Calculated properties

bare Si(100) p(2×2) surface with tilted dimers, C atom (bonded to 3 H and C; one of 2 alike) of intact adsorbed HNEt2, at a coverage of 0.85/nm² by HSE06 ΔSCF on r2SCAN+rVV10 geometries (remark: not checked against measurements) => core-level C 1s binding-energy shift (relative to C bonded to 3 H and C in gaseous HNEt2) 0.09 eV